crystal, case, theory, remark, result
isolated system of one neutral silicon atom and one neutral zirconium atom, "lowest-lying state found, measured from the free-atom dissociation limit", scalar-relativistic r2SCAN, not checked against measurements; r2SCAN's free Zr atom has a configuration that isn't the lowest in CCSD(T), interaction energy ΔE_int at 1.5 Å 11.21 eV; interaction energy ΔE_int at 1.6 Å 6.410 eV; interaction energy ΔE_int at 1.8 Å 0.682 eV; interaction energy ΔE_int at 2 Å -1.780 eV; interaction energy ΔE_int at 2.2 Å -2.556 eV
isolated system of one neutral bromine atom and one neutral molybdenum atom, "lowest-lying state found, measured from the free-atom dissociation limit", scalar-relativistic CCSD(T), not checked against measurements, interaction energy ΔE_int at 1 Å 182.8 eV; interaction energy ΔE_int at 1.1 Å 118.7 eV; interaction energy ΔE_int at 1.2 Å 77.39 eV; interaction energy ΔE_int at 1.3 Å 50.10 eV; interaction energy ΔE_int at 1.4 Å 32.09 eV; interaction energy ΔE_int at 1.5 Å 20.29 eV
isolated system of one neutral ruthenium atom and one neutral lutetium atom, "lowest-lying state found, measured from the free-atom dissociation limit", scalar-relativistic MP2, "not checked against measurements; far from CCSD(T), as second order isn't enough", interaction energy ΔE_int at 1.4 Å 20.55 eV
isolated system of one neutral argon atom and one neutral bismuth atom, "lowest-lying state found, measured from the free-atom dissociation limit", scalar-relativistic LDA, not checked against measurements, interaction energy ΔE_int at 0.7 Å 722.2 eV; interaction energy ΔE_int at 0.8 Å 444.5 eV; interaction energy ΔE_int at 0.9 Å 285.4 eV
isolated system of one neutral nitrogen atom and one neutral krypton atom, "lowest-lying state found, measured from the free-atom dissociation limit", scalar-relativistic r2SCAN, not checked against measurements, interaction energy ΔE_int at 2.6 Å 0.251 eV; interaction energy ΔE_int at 2.8 Å 0.113 eV; interaction energy ΔE_int at 3 Å 0.045 eV; interaction energy ΔE_int at 3.25 Å 0.009 eV
an isolated pair of neutral Na and Y atoms, "lowest electronic state found, relative to the separate atoms", scalar-relativistic CCSD(T), not checked against measurements, interaction energy ΔE_int at 0.7 Å 299.5 eV; interaction energy ΔE_int at 0.8 Å 184.9 eV; interaction energy ΔE_int at 0.9 Å 121.3 eV; interaction energy ΔE_int at 1 Å 83.18 eV; interaction energy ΔE_int at 1.1 Å 58.28 eV; interaction energy ΔE_int at 1.2 Å 41.03 eV
an isolated pair of neutral He and Ba atoms, "lowest electronic state found, relative to the separate atoms", scalar-relativistic MP2, not checked against measurements, interaction energy ΔE_int at 1.4 Å 8.868 eV; interaction energy ΔE_int at 1.5 Å 6.411 eV; interaction energy ΔE_int at 1.6 Å 4.625 eV; interaction energy ΔE_int at 1.8 Å 2.425 eV; interaction energy ΔE_int at 2 Å 1.328 eV; interaction energy ΔE_int at 2.2 Å 0.794 eV
isolated system of one neutral vanadium atom and one neutral bromine atom, "lowest-lying state found, measured from the free-atom dissociation limit", scalar-relativistic LDA, not checked against measurements, interaction energy ΔE_int at 0.25 Å 8544.8 eV; interaction energy ΔE_int at 0.3 Å 5581.6 eV; interaction energy ΔE_int at 0.35 Å 3867.2 eV; interaction energy ΔE_int at 0.4 Å 2653.1 eV; interaction energy ΔE_int at 0.45 Å 1852.9 eV; interaction energy ΔE_int at 0.5 Å 1335.5 eV
isolated system of one neutral sodium atom and one neutral aluminum atom, "lowest-lying state found, measured from the free-atom dissociation limit", scalar-relativistic Hartree-Fock, not checked against measurements, interaction energy ΔE_int at 0.35 Å 966.5 eV; interaction energy ΔE_int at 0.4 Å 693.1 eV; interaction energy ΔE_int at 0.45 Å 516.9 eV; interaction energy ΔE_int at 0.5 Å 400.5 eV; interaction energy ΔE_int at 0.6 Å 264.7 eV; interaction energy ΔE_int at 0.7 Å 159.7 eV
isolated system of one neutral arsenic atom and one neutral rhodium atom, "lowest-lying state found, measured from the free-atom dissociation limit", scalar-relativistic MP2, not checked against measurements, interaction energy ΔE_int at 1 Å 164.5 eV; interaction energy ΔE_int at 1.1 Å 100.6 eV; interaction energy ΔE_int at 1.2 Å 60.57 eV; interaction energy ΔE_int at 1.3 Å 35.34 eV; interaction energy ΔE_int at 1.4 Å 19.57 eV
isolated system of one neutral selenium atom and one neutral krypton atom, "lowest-lying state found, measured from the free-atom dissociation limit", scalar-relativistic LDA, not checked against measurements, interaction energy ΔE_int at 3.5 Å -0.093 eV
isolated system of one neutral nitrogen atom and one neutral bismuth atom, "lowest-lying state found, measured from the free-atom dissociation limit", scalar-relativistic PBE0, "not checked against measurements; lacks spin-orbit coupling, which matters here", interaction energy ΔE_int at 0.8 Å 193.0 eV; interaction energy ΔE_int at 0.9 Å 121.2 eV; interaction energy ΔE_int at 1 Å 77.09 eV; interaction energy ΔE_int at 1.1 Å 48.02 eV; interaction energy ΔE_int at 1.2 Å 28.58 eV; interaction energy ΔE_int at 1.3 Å 15.91 eV